Simulation summary

Calculations on sodium bifluoride (NaHF2) (R-3m, no. 166) with r2SCAN meta-GGA yield a D_calc of 2.21 g/cm3, a decomposition energy (negative if stable) of -31 meV/atom and a cohesive energy of 3.68 eV/atom. Measurements on NaHF2 (R-3m) find a density of 2.14 g/cm³.

With r2SCAN meta-GGA, we obtain for Mg2AsBr (I-42d, no. 122) a D_calc of 2.97 g/cm3, a decomposition energy (negative if stable) of 171 meV/atom and a cohesive energy of 2.87 eV/atom.

With r2SCAN meta-GGA, we obtain for pyroxene-type BiGaO3 a r2SCAN-calculated ε_inf of 4.77.

With r²SCAN+rVV10, we obtain for Nb9VO25 (niobium vanadium oxide) (I-4, no. 82) a formation energy of -2.90 eV/atom.